Calculated properties

Co2AgAl4 (space group R-3m) was studied in GGA-PBEsol, where its DOS within ~0.2 eV of EF equals 0.550 states/eV per atom, its spin polarization near the Fermi level equals -26.08 %, its isotropic shear modulus μ (Hill approximation) equals 53.69 GPa, its aggregate Young's modulus Y (VRH) equals 141.1 GPa, its c11 equals 205.3 GPa and its c12 equals 99.73 GPa.
A thin (010)-oriented layer of Ag₂FeLa₅ (roughly 12 angstroms thick, using the ordered phase's crystallographic axes) was studied in r²SCAN, where its DOS within ~0.2 eV of EF equals 0.899 states/eV per atom.
Within MVS, PdIrSi₂ (010) (space group Pmc2₁) (6.1-Å-thick slab) is found to have a DOS within ~0.2 eV of EF of 0.211 states/eV per atom.
Within PBEsol+U, a thin (100)-oriented layer of SnLaO (film thickness ~10 Å, plane indexed on the ordered lattice, Lu replacing the outermost La atoms) is found to have a DOS within ~0.2 eV of EF of 0.225 states/eV per atom.
Within GGA-PBEsol, Ru₂WNbTa₂ (100) (space group Cmmm) (8.9-Å-thick slab) is found to have a DOS within ~0.2 eV of EF of 0.862 states/eV per atom.
The (10-11) surface of Ta3Mo4 (space group R-3m) (11.4 Å film) was studied in N12, where its DOS within ~0.2 eV of EF equals 0.780 states/eV per atom.
Within AM05, the (11-20) surface of CaCoNi2Ga4 (space group R-3m) (10.0 Å film) is found to have a DOS within ~0.2 eV of EF of 0.770 states/eV per atom.
Within WC, MoTi₄N₄ (101) (space group I4/m) (10.7-Å-thick slab) is found to have a DOS within ~0.2 eV of EF of 0.553 states/eV per atom.
Within r²SCAN, a free-standing 2D crystal of Mo₄TaSe₁₀ (space group P1) (2-layer) is found to have a DOS within ~0.2 eV of EF of 0.332 states/eV per atom.
ordered Mg₀.₆Zn₀.₄ (100) (space group Immm) (8.8-Å-thick slab) was studied in r²SCAN (remark: doubtful), where its DOS within ~0.2 eV of EF equals 0.448 states/eV per atom.
CuAuSn (space group I4/mmm) was studied in GGA-PBEsol, where its DOS within ~0.2 eV of EF equals 0.295 states/eV per atom.
Within GGA-PBEsol, the (100) surface of CaPtAl (space group Pnma) (14.2 Å film) is found to have a DOS within ~0.2 eV of EF of 0.587 states/eV per atom.
A thin (110)-oriented layer of Zn₃Ni₂Pd (about 8 Å thick, with copper in place of the outermost nickel) was studied in HSE (remark: doubtful), where its DOS within ~0.2 eV of EF equals 0.283 states/eV per atom.
YRh2GaSi (space group P4/nmm) was studied in r²SCAN, where its DOS within ~0.2 eV of EF equals 0.585 states/eV per atom.
Within LDA, CoPTe (100) (space group Pmn2₁) (9.0-Å-thick slab) is found to have a DOS within ~0.2 eV of EF of 0.595 states/eV per atom.
Within r²SCAN, ZnIn5Ga4 (space group C2/m) (remark: doubtful) is found to have a DOS within ~0.2 eV of EF of 0.359 states/eV per atom.
The (010) surface of MgNi2As (space group Cmcm) (14.4 Å film) was studied in r²SCAN, where its DOS within ~0.2 eV of EF equals 0.392 states/eV per atom.
Within vdW-DF3-opt1, the (100) surface of Ti2ZnAl3 (space group Cmmm) (3.8 Å film) is found to have a DOS within ~0.2 eV of EF of 1.300 states/eV per atom.
The (110) surface of Ti8N3O2 (space group C2/m) (15.1 Å film) was studied in vdW-DF2, where its DOS within ~0.2 eV of EF equals 0.793 states/eV per atom.
Within vdW-DF3-opt2, Au₅Ta (101̄0) (space group P6̄2m) (17.1-Å-thick slab) is found to have a DOS within ~0.2 eV of EF of 0.528 states/eV per atom.
ZnMg₂Ba₃ (space group P4/mmm) was studied in r²SCAN+SOC, where its DOS within ~0.2 eV of EF equals 0.826 states/eV per atom.
Within r²SCAN+rVV10, Co₃Mo (100) (space group Pmmn) (4.0-Å-thick slab) (remark: doubtful) is found to have a DOS within ~0.2 eV of EF of 0.923 states/eV per atom, a spin polarization near the Fermi level of -10.19 % and a largest local spin magnetic moment μ_spin of 1.435 μB.
The (100) surface of CoCuAl (space group P21/m) (15.4 Å film) was studied in vdW-DF-cx, where its DOS within ~0.2 eV of EF equals 0.878 states/eV per atom, its spin polarization near the Fermi level equals -55.82 % and its largest local spin magnetic moment μ_spin equals 1.391 μB.
MoNb₈ (space group I4/mmm) was studied in GGA-PBEsol, where its DOS within ~0.2 eV of EF equals 1.307 states/eV per atom, its isotropic shear modulus μ (Hill approximation) equals 24.46 GPa, its aggregate Young's modulus Y (VRH) equals 70.36 GPa, its c11 equals 273.8 GPa, its c12 equals 143.5 GPa and its c13 equals 150.2 GPa.
SnV₅ (100) (space group Cmmm) (6.5-Å-thick slab) was studied in r²SCAN, where its DOS within ~0.2 eV of EF equals 1.241 states/eV per atom.
Within r²SCAN+rVV10, ordered Mg₂.₅Zn₀.₅Ag₂ (space group P4/mmm) is found to have a DOS within ~0.2 eV of EF of 0.237 states/eV per atom.
PtCo₂Ir (space group P4/nmm) was studied in GGA-PBEsol, where its DOS within ~0.2 eV of EF equals 1.467 states/eV per atom, its spin polarization near the Fermi level equals -4.63 %, its isotropic shear modulus μ (Hill approximation) equals 128.7 GPa, its aggregate Young's modulus Y (VRH) equals 331.4 GPa, its c11 equals 373.4 GPa and its c12 equals 219.1 GPa.
A (001) film of VCuAl (about 8 Å thick, with Au for the outermost Cu) was studied in rev-vdW-DF2+SOC, where its DOS within ~0.2 eV of EF equals 0.700 states/eV per atom.
Ag₃AuLa₃ (space group Imm2) was studied in HSE, where its DOS within ~0.2 eV of EF equals 0.684 states/eV per atom.
ZnTi₂Ge₃ (space group Amm2) was studied in LDA, where its DOS within ~0.2 eV of EF equals 0.518 states/eV per atom.
AuLa₂ (001) (space group Pnma) (18.8-Å-thick slab) was studied in SG4, where its DOS within ~0.2 eV of EF equals 1.139 states/eV per atom.
RhNbAs₂ (100) (space group Pnma) (8.5-Å-thick slab) was studied in mBEEF, where its DOS within ~0.2 eV of EF equals 0.605 states/eV per atom.